DFT results

Compound & Symmetry & Functional & Lowest optical phonon at the zone centre (negative if imaginary) [cm⁻¹] \\
\hline
CdZrIrNi & F-43m & HSE06 & 123.5 \\